* dissociation of adsorbed cyclo[CCCH2CH2CHCHCH2CH] into cyclo[CCCH2CH2CCHCH2CH]* and H* on Ru(0001): r²SCAN+rVV10//rev-vdW-DF2 (remark: the same calculation in rev-vdW-DF2 missed its lab check) activation barrier from the adsorbed reactant 0.32 eV
* substrate-free ZrO2 film with a thickness of 6 cation layers, cut parallel to the (010) plane of the polar Pca21 crystal, clean slab at +1.5% equibiaxial strain, polar axis along [001]: r²SCAN on r²SCAN+rVV10 geometries (remark: not checked against measurements) energy of the equally strained crystal that it was cut from relative to the bulk monoclinic (P21/c) phase without strain 61.2 meV per cation
* beta-gallium(III) oxide, H_i–Li_Ga, charge +1, at a 4-fold site of Ga, Cs symmetry, local vibrational mode: the 2nd highest of 2 found about its light atoms, a bend or wag of H across its bond to O: HSE06 at r²SCAN's lattice (remark: further local modes may be missing) harmonic wavenumber 887 cm-1
* HI adsorbate on dimerized Si0.5Ge0.5(100), 2×1 reconstruction, every dimer atom carrying exactly one H, non-dissociative adsorption, θ = 0.82 nm⁻²: r²SCAN+rVV10 (remark: one random arrangement of the alloy) shortest nonbonded distance from adsorbate H to surface H 1.82 Å, largest change in I-H bond length on adsorption 0.014 Å
* the first transition state in the aqueous oxidation of the Ge-H bond of Ge(OH)3-H by peracetic acid, 3 further explicit waters, etchant at 1 mol/L, multistep oxidation; at this point: Ge-O forms and 2 H transfers: B3LYP-D4/C-PCM Ge-H distance (bond to the leaving group) 1.529 Å, magnitude of the imaginary frequency 476 cm-1, Ge-O distance (forming bond) 2.204 Å, angle between the forming bond and the bond to the leaving group 76 degrees
* heavily doped β-Ga2O3 (C2/m) in which Al occupies 2.5% of the Ga positions (N_Al = 9.5×10²⁰ cm⁻³), neutral impurity under periodic boundary conditions, site surrounded by 6 O, site-symmetry group m (Cs), cell held at the undoped r2SCAN lattice, without spin-orbit coupling: LAK on r²SCAN geometries (remark: not checked against measurements; another form is close in energy, and other methods may prefer it) dopant scattering potential for electrons (rms matrix element times cell volume, between states 0.67 Å⁻¹ apart and 1.19 eV from the band edge) 25 eV Å³
* zinc-blende GaAs (space group F-43m), H on As's site: DFT-HSE06 highest stable charge 2 e
* diffusion of the Si vacancy along the coincidence interface of C54 TiSi2(001) with Ru(0001), matched at 1:3 surface cells, rotated by 29.9°, Ru strained by 2% and 1.4%, with a the shortest axis and c the longest: RPBE (remark: the same calculation in r2SCAN missed its lab check; an idealized interface) segregation energy from the same defect in bulk TiSi2 (negative if bound) -0.51 eV
* gaseous GaClI, name: chloroiodogallium: CCSD(T)//ωB97X-D3(BJ) (remark: not checked against measurements) vertical ionization energy 8.60 eV, adiabatic ionization energy 7.68 eV, adiabatic electron affinity 3.15 eV
* Si3≡Si• dangling bond near the HfSiO4/Si(001) interface, 0.6 Å deep in Si, interface 2, bottom Si(001)/HfSiO4 interface: DFT-HSE06 (remark: one site in one model) net spin moment (charge state +1) 0.00 μB, length of the Si atom's shortest bond, to Si (charge state +1) 2.291 Å, intrinsic atomic orbital (IAO) charge of the Si atom (charge state +1) 0.22 e
* isolated neutral Sr–Xe diatomic system, lowest electronic state found, head-on collision, vs. center-of-mass energy: scalar-relativistic Hartree-Fock (remark: not checked against measurements) distance of closest approach (at 1 eV) 3.011 Å, distance of closest approach (at 3 eV) 2.532 Å, distance of closest approach (at 10 eV) 2.094 Å, distance of closest approach (at 30 eV) 1.714 Å, distance of closest approach (at 100 eV) 1.307 Å, distance of closest approach (at 300 eV) 0.981 Å
* bare (100) face of ZrN: PBEsol ΔSCF on r²SCAN+rVV10 geometries (remark: its lab check passed, but had no case like this; its calibration, in a metal, may not carry over) core-level Zr 3d5/2 binding energy (interior line, in the bulk, from the Fermi level, calibrated to one measured line) 179.62 eV
* a-InGaZnO (In:Ga:Zn = 5:1:3), In atom (bonded to 6 O at 2.14 to 2.27 Å), quenched sample no. 4, free of defects: DFT-r2SCAN (remark: such values missed their lab check, which had only other elements; a learned potential made the glass) quadrupole coupling C_Q of ¹¹⁵In 65 MHz, field-gradient asymmetry η 0.51
* F adlayer on the Rh(211) surface, slab cell with a surface area of 1.07 nm²: r²SCAN+rVV10//rev-vdW-DF2 (remark: the surface itself rearranges; the slab's lower magnetic state isn't used) mean formation energy per adsorbate (15.0 per nm², against F2(g)) -2.66 eV
* the gas-phase dissociation TeHBr → TeH + Br: B2GP-PLYP-D3(BJ)//ωB97X-D3(BJ) (remark: not checked against measurements) bond dissociation energy at 0 K 1.99 eV
* alpha-quartz silica, P_Si–N_O, charge -1, spin 1/2, about C1 symmetry, nucleus: O with 1 Si at 1.61 Å and 1 P at 1.65 Å, 1.65 Å from the atom with the most spin: DFT-HSE06 (remark: this charge is never the stable one) net p spin on the atom (in its PAW sphere) 0.007 electrons
* gas-phase reaction TaHI4 → TaI3 + HI: transition-state theory on PBE0-D3(BJ)//ωB97M-V (remark: not checked against measurements; the saddle lies below the separated products; the products need a change of spin) log10 of the high-pressure rate constant in s⁻¹ (200 °C) -10.7, log10 of the high-pressure rate constant in s⁻¹ (300 °C) -6.4, log10 of the high-pressure rate constant in s⁻¹ (400 °C) -3.4
* gaseous Ga(NH2), name: amidogallium: ωB97M-V//ωB97X-D3(BJ) (remark: not checked against measurements) adiabatic ionization energy 8.50 eV
* substrate-free HfO2 film with a thickness of 8 cation layers, cut parallel to the (101) plane of the polar Pca21 crystal, polar direction c, surface excess of 1 O per 36 Å² on each side, as peroxo species: one-shot HSE06 on r²SCAN+rVV10 orbitals and geometries (remark: not checked against measurements) energy of the crystal that it was cut from relative to the bulk monoclinic (P21/c) phase 71.9 meV per cation
* V_O containing one H in a-InGaZnO4, H bound to a pair of Zn atoms at distances of 1.57 and 1.82 Å, q = +1, no O closer to H than the one at 2.77 Å: DFT-r2SCAN (remark: a learned potential made the glass; this method's wavenumbers just missed their lab check) highest harmonic wavenumber of H 1717 cm-1, Bader charge of H -0.36 e
* reaction RuH2(CO)(g) + e⁻ → RuH2⁻(g) + CO(g): ωB97M-V//ωB97X-D3(BJ) (remark: not checked against measurements) thermochemical threshold energy at 0 K 1.14 eV
* SiH3(NMe2) adsorbed on bare α-MoO3(010), coverage 0.77 per nm², reacted: its Si on 2 O, rearranged, and in the adsorbate 1 Si-H bond opened and 1 N-H bond formed: rev-vdW-DF2//r²SCAN+rVV10 (remark: not checked against measurements; electrons probably enter the slab's conduction band, so it's sensitive to the cell and method; other products may be lower) reactive adsorption energy from the gas (negative if exothermic) -2.69 eV
* gas-phase dissociative ionization e⁻ + SiCl(OMe)3 → Si(OMe)3 + Cl⁺ + 2 e⁻: B2GP-PLYP-D3(BJ)//ωB97X-D3(BJ) (remark: not checked against measurements) thermochemical threshold energy at 0 K 18.00 eV
* a-InGaZnO (In:Ga:Zn = 1:3:6), O atom (bonded to 1 Ga and 2 Zn; to 1 Ga and 3 Zn without the defect; 2.62 Å from the defect) at an O vacancy (charge 0; the missing O was bonded to 1 Ga and 3 Zn; nearest metals Zn at 2.1 Å, Zn at 2.1 Å, Zn at 2.5 Å, Ga at 2.6 Å and Ga at 3.1 Å): LAK on r²SCAN geometries (remark: such values missed their lab check; a learned potential made the glass) quadrupole coupling C_Q of ¹⁷O 2.61 MHz
* substitutional B at the Rh site 2.3 Å below the Al/Rh-terminated RhAl(110) surface, optimized geometry has B off its nominal site: rev-vdW-DF2 height of B above the clean surface's top atoms -1.16 Å, displacement of B from the lattice site 1.40 Å, distance from B to the nearest Rh 2.13 Å, distance from B to the nearest Al 2.24 Å, Bader charge of B -0.32 e, largest displacement of a host atom 0.92 Å
* single copper adatom on two pseudomorphic layers of Ni on Cu(100): transition-state theory on RPBE with PBEsol's prefactor (remark: not checked against measurements; the added element's arrangement is assumed; the prefactor is assumed, and may be tenfold off) rate per path of exchange with a surface atom (25 °C) 0.0014 s⁻¹, rate per path of exchange with a surface atom (100 °C) 1.7 s⁻¹, rate per path of exchange with a surface atom (250 °C) 5900 s⁻¹, rate per path of exchange with a surface atom (400 °C) 530000 s⁻¹
* gas-phase reaction ZnCl(dmae) → ZnCl + dmae, dmae: 2-dimethylaminoethoxo: CCSD(T)//PBE0-D3(BJ) (remark: not checked against measurements) bond dissociation enthalpy at 298 K 452.4 kJ/mol
* otherwise uncovered (11-20) surface of GaN, reaction NH3(g) + H* → NH2* + H2(g) (exchange with a surface group; the molecule's H atom bonds to the surface group's H atom, and the rest of the molecule stays on the surface) at a surface Ga atom, in-plane supercell area 1.14 nm²: rev-vdW-DF2//r²SCAN+rVV10 (remark: not checked against measurements; a higher saddle may lie on the way; the barrier may be largely the molecule's release from another site; the saddle covers only a later part of the step) activation barrier (from the adsorbed state) 1.64 eV, transition-state energy (relative to the separated reactants) -0.12 eV, reverse barrier (from the adsorbed products) 0.03 eV, overall barrier (largest rise from any state to a later one, desorption included) 1.64 eV
* a-InGaZnO (In:Ga:Zn = 1:3:2), O atom (bonded to 2 Ga and 1 Zn; 3.59 Å from the defect) at an O vacancy (charge +2; the missing O was bonded to 1 In, 1 Ga and 1 Zn; nearest metals In at 2.2 Å, Ga at 2.5 Å, Zn at 2.7 Å, Zn at 3.0 Å and Ga at 3.8 Å): DFT-r2SCAN (remark: such values missed their lab check; a learned potential made the glass; includes a lasting rearrangement of the glass) quadrupole coupling C_Q of ¹⁷O 6.34 MHz, field-gradient asymmetry η 0.25
* reaction SiH3I* → SiH2I* + H* on Si-terminated ZrSi2(021) (axes c < a < b): r²SCAN+rVV10//rev-vdW-DF2 (remark: not checked against measurements) reaction energy (each species adsorbed separately) -1.45 eV
* pristine α-Al2O3(0001), C atom (in C8H24N4Ta; bonded to 3 H and N; one of 8 alike) of reacted Ta(NMe2)5 (split into C8H24N4Ta (on Al and O) and C2H6N (on Al)), adsorbed at an areal density of 0.73/nm²: r²SCAN+rVV10 (remark: other products may be lower) shortest bond length C-H 1.09 Å, longest bond length C-H 1.10 Å, bond length C-N 1.46 Å, height above the adsorbate-free surface's top heavy atom 3.0 Å
* H-covered GaN(000-1), neutral Si atom on Ga's site, H on three top atoms in four, 1.05 nm² cell: rev-vdW-DF2//r²SCAN+rVV10 (remark: r2SCAN+rVV10 missed its lab check; its electronic state is in doubt; the polar slab has an unscreened field) segregation energy from the sixth atomic layer to the second atomic layer (negative if favourable) -0.19 eV